According to PBEsol+DMFT, Ni₅PtAl₂ in I4/mmm has a largest long-lived d-shell local moment in the paramagnetic state of 0.185 Bohr magnetons, an instantaneous d-shell moment (maximum over sites) of 1.007 Bohr magnetons and an effective mass enhancement of 1.671.
According to PBEsol+DMFT, an Oᵢ⁰ center in Cu₂NiSnO₄ in P2/m (32-atom supercell) has a largest long-lived d-shell local moment in the paramagnetic state of 1.873 Bohr magnetons and an instantaneous d-shell moment (maximum over sites) of 1.909 Bohr magnetons.
According to PBEsol+DMFT, a N_C⁰ center in MnC₂N₂S₂ in P1̄ (28-atom supercell) has a largest long-lived d-shell local moment in the paramagnetic state of 4.768 Bohr magnetons and an instantaneous d-shell moment (maximum over sites) of 4.793 Bohr magnetons.
At the PBEsol+DMFT level, a v_Fe⁰ center in A-site-ordered perovskite SrFe₄Cu₃O₁₂ (40-atom supercell) shows a largest long-lived d-shell local moment in the paramagnetic state of 4.473 Bohr magnetons and an instantaneous d-shell moment (maximum over sites) of 4.535 Bohr magnetons.
According to PBEsol+DMFT, Lu substituting for Nb in C15 NbCo2 in Fd-3m (1 in 8) has a largest long-lived d-shell local moment in the paramagnetic state of 0.334 Bohr magnetons and an instantaneous d-shell moment (maximum over sites) of 1.769 Bohr magnetons.
According to PBEsol+DMFT, Co₄Pt₃Pd in P4/mmm has a largest long-lived d-shell local moment in the paramagnetic state of 1.562 Bohr magnetons and an instantaneous d-shell moment (maximum over sites) of 1.881 Bohr magnetons.
According to PBEsol+DMFT, MnFe₂Al in I4/mmm has a largest long-lived d-shell local moment in the paramagnetic state of 2.454 Bohr magnetons and an instantaneous d-shell moment (maximum over sites) of 2.911 Bohr magnetons.
According to PBEsol+DMFT, a Va_Te⁰ center (site 2 of 8) in WMo₂VTe₈ in P3m1 (36-atom supercell) has a largest long-lived d-shell local moment in the paramagnetic state of 0.739 Bohr magnetons and an instantaneous d-shell moment (maximum over sites) of 1.976 Bohr magnetons.
According to PBEsol+DMFT, a Sn_Ni center (site 1 of 2) in SrNi₄O₈ in R3̄m (1/8 substitution) has a largest long-lived d-shell local moment in the paramagnetic state of 1.519 Bohr magnetons and an instantaneous d-shell moment (maximum over sites) of 1.685 Bohr magnetons.
According to PBEsol+DMFT, a B_C center in Ti₆C₂O in P4₂/mnm (B doping level: 25%) has a largest long-lived d-shell local moment in the paramagnetic state of 0.113 Bohr magnetons and an instantaneous d-shell moment (maximum over sites) of 1.595 Bohr magnetons.
At the PBEsol+DMFT level, a neutral Ag-on-Ni antisite in AgNi2GaF8 in Cmmm (24-atom cell) shows a largest long-lived d-shell local moment in the paramagnetic state of 1.942 Bohr magnetons and an instantaneous d-shell moment (maximum over sites) of 1.956 Bohr magnetons.
At the PBEsol+DMFT level, MnFeCo₂Ni₄ in P4̄m2 shows a largest long-lived d-shell local moment in the paramagnetic state of 3.368 Bohr magnetons and an instantaneous d-shell moment (maximum over sites) of 3.572 Bohr magnetons.
According to PBEsol+DMFT, a v_Fe⁰ center in Fe₃Al₂Si in P6₃/mmc (36-atom supercell) has a largest long-lived d-shell local moment in the paramagnetic state of 1.035 Bohr magnetons and an instantaneous d-shell moment (maximum over sites) of 1.926 Bohr magnetons.
At the PBEsol+DMFT level, a Ti_Al⁰ center (next to 8 Mn and 6 Ti) in Ti₂Mn₄Al₃ in P3̄m1 (36-atom supercell) shows a largest long-lived d-shell local moment in the paramagnetic state of 1.029 Bohr magnetons and an instantaneous d-shell moment (maximum over sites) of 2.147 Bohr magnetons.
According to PBEsol+DMFT, Sr₂Cu₃O₅ in Cmmm has a largest long-lived d-shell local moment in the paramagnetic state of 0.337 Bohr magnetons and an instantaneous d-shell moment (maximum over sites) of 0.906 Bohr magnetons.
According to PBEsol+DMFT, the (100) surface of CoPtCu in I4mm (4.0 Å film) has a largest long-lived d-shell local moment in the paramagnetic state of 1.736 Bohr magnetons, an instantaneous d-shell moment (maximum over sites) of 1.925 Bohr magnetons and an effective mass enhancement of 4.914.
At the PBEsol+DMFT level, Mn₃Cr₈Si₅ in Pm3̄m shows a largest long-lived d-shell local moment in the paramagnetic state of 1.794 Bohr magnetons, an instantaneous d-shell moment (maximum over sites) of 2.479 Bohr magnetons and an effective mass enhancement of 2.589.
At the PBEsol+DMFT level, Ag₃CuCo₂Sn₂ in R3̄m shows a largest long-lived d-shell local moment in the paramagnetic state of 0.402 Bohr magnetons and an instantaneous d-shell moment (maximum over sites) of 1.388 Bohr magnetons.
According to PBEsol+DMFT, Ta7Nb7V7C12P2 in R3 (far pair) has a largest long-lived d-shell local moment in the paramagnetic state of 0.201 Bohr magnetons and an instantaneous d-shell moment (maximum over sites) of 1.778 Bohr magnetons.
At the PBEsol+DMFT level, a Mo_Ir center in B2 IrAl (Mo doping level: 12.5%) shows a largest long-lived d-shell local moment in the paramagnetic state of 0.539 Bohr magnetons and an instantaneous d-shell moment (maximum over sites) of 1.806 Bohr magnetons.
At the PBEsol+DMFT level, juangodoyite Na₂CuC₂O₆ in P2₁/c shows a largest long-lived d-shell local moment in the paramagnetic state of 0.834 Bohr magnetons and an instantaneous d-shell moment (maximum over sites) of 0.927 Bohr magnetons.
According to PBEsol+DMFT, CaFePN in P4/nmm has a largest long-lived d-shell local moment in the paramagnetic state of 0.158 Bohr magnetons and an instantaneous d-shell moment (maximum over sites) of 1.619 Bohr magnetons.
According to PBEsol+DMFT, a Pd_Si center in Fe₅Si₃ in P6₃/mcm (Pd doping level: 16.7%) has a largest long-lived d-shell local moment in the paramagnetic state of 1.935 Bohr magnetons and an instantaneous d-shell moment (maximum over sites) of 2.385 Bohr magnetons.
At the PBEsol+DMFT level, Co₂B₂O₅ in P1̄ shows a largest long-lived d-shell local moment in the paramagnetic state of 2.896 Bohr magnetons and an instantaneous d-shell moment (maximum over sites) of 2.914 Bohr magnetons.